Compound & System & Method & Remark & Result \\
\hline
bare bixbyite In2O3(111) & etch step *InCl + HCl(g) → *InCl-Cl + H (on 1 O) (HCl splitting its H-Cl bond; once the site has reacted with 1 HCl), 1.78 nm² cell & r²SCAN+rVV10 & - & vacuum-aligned HOMO level of the starting slab -6.49 eV; position of the slab's lowest empty level prior to reaction, with the vacuum level set to zero -5.08 eV \\
diamond(111), with one H on each top C atom, after replacing 13.7 H per nm² by Cl & reaction H(surface) + 1/2 Cl2(g) → Cl(surface) + 1/2 H2(g), lateral cell area of 0.88 nm² & r²SCAN+rVV10 & this method missed its lab check on metals; this coverage is unstable against its neighbours, or a lower structure was missed & integral reaction energy at this coverage, averaged from zero coverage 1.15 eV \\
added Be atom in a-Ru37Ta37N26 & relaxed from the largest voids, site-averaged & r²SCAN & a learned potential made the glass & m_Be at the transition state (TS) of the lowest-barrier hop 0 μ_B; d_min(Be–X), X = any atom, at the lowest-energy-barrier saddle point 1.64 Å \\
interstitial C near the interface of amorphous Al2O3 on amorphous InGaZn4O7 & 3.5 Å into the amorphous InGaZn4O7 from interface 2, bonded to 3 O at charge +4, bonded to 1 In + 2 O at charge +2 & r²SCAN & one site in one model; the glass itself may hold the carrier; includes a wider rearrangement of the stack; not converged with the cell's size; the same calculation in HSE06 missed its lab check & (+4/+2) charge transition level above the VBM of amorphous InGaZn4O7 0.94 eV \\
m-zirconium(IV) oxide & complex of a Ta-on-Zr substitution and a Si-on-Zr substitution, ground-state structure at each charge state q & DD-r²SCAN & not checked against measurements & lowest eigenvalue of the elastic dipole tensor in charge state +1, with the Fermi level at the VBM (positive for lattice expansion) -22.6 eV; intermediate principal double-force moment of the defect (elastic dipole, positive = expansive), charge +1, Fermi level at the top of the valence band -4.2 eV; largest elastic dipole eigenvalue at charge +1, Fermi energy at the valence-band maximum (positive if the lattice expands) -1.3 eV \\
low quartz (silicon(IV) oxide) & complex of an interstitial K atom and an Al-on-Si substitution, charge +1, spin 1/2, about C1 symmetry, nucleus: O with 1 Si at 1.67 Å and 1 Al at 1.79 Å, with the most spin & r²SCAN on HSE06 geometries & HSE06, which gave the structure, may spread the hole too far & ¹⁷O quadrupole coupling constant -6.95 MHz; Voronoi atomic spin population ρ 0.502 electrons \\
NiAl(110) (clean surface) & C atom (in a molecule with no bond to the surface; bonded to 3 H and N; C-N 1.45 Å; one of 2 alike) of intact adsorbed Ta(NMe2)5, surface coverage 1.08 nm⁻² & r²SCAN ΔSCF on r²SCAN+rVV10 geometries & not checked against measurements & initial-state part of the C 1s shift (relative to C bonded to 3 H and N in gaseous Ta(NMe2)5, after adding the adsorbate-free surface's work function) 1.09 eV \\
heavily doped AlSb (F-43m) with 3.12% substitution of Al by C ([C] = 5.4×10²⁰ cm⁻³) & non-SOC calculation, ordered array of charge-neutral dopants, undoped r2SCAN+rVV10 cell parameters & r²SCAN & not checked against measurements & theoretical ΔEg on doping (host-like band edges) -0.022 eV \\
a 3-atom In cluster on Rh(111) & lowest form found, unreacted with the surface & RPBE & the same calculation in r2SCAN+rVV10 missed its lab check & cluster binding energy per atom vs. separated adatoms on the surface (positive = bound) 0.01 eV; ΔE for detaching one adatom to infinite separation on the surface 0.01 eV; average binding energy per atom of the supported cluster, free-atom reference (positive = bound) 2.88 eV \\
near-interface Ga vacancy, Si3N4 on the polar faces of Al0.25Ga0.75N & d = 3.9 Å from interface 2 into Al0.25Ga0.75N, (000-1) N-face of Al0.25Ga0.75N abutting Si3N4, NN: 4 N & TASK & one site in one model; the defect moves or rebonds away from this site; the same calculation in HSE06 missed its lab check & energy of the +3/+1 transition level relative to the valence-band edge of Al0.25Ga0.75N 0.23 eV \\
RuO2/o-Hf0.5Zr0.5O2/RuO2 stack in short circuit ((001)-oriented Pca2_1 film, O-terminated (100) electrodes) & 8 cation planes thick, ordered alloy, rutile RuO2 strained to fit the film, abrupt single-domain model, polarization counted from cubic fluorite, with 1/2 O removed and 1/2 F added for each outermost cation at its top interface, at the bottom electrode & PBEsol on r²SCAN+rVV10 geometries & the same calculation in r2SCAN+rVV10 missed its lab check; an electrode reconstructed; sensitive to spin; includes any change in the interface's bonding & change in the interfacial barrier EC − EF on ferroelectric switching (P away from minus toward the electrode) 1.46 eV \\
the Σ3 (111)[1-10] symmetric tilt grain boundary in fcc Au & pulled along its normal at 0 K with the lateral lattice held, 12-site bicrystal 2.9 Å across at its narrowest with boundaries 14 Å apart, 450 eV cutoff, strain counted from the clean bicrystal's length & r²SCAN & not fully relaxed & radius of the largest empty sphere between nuclei at 21% strain 2.4 Å; largest shear offset between neighbouring atoms at 21% strain 1.8 Å \\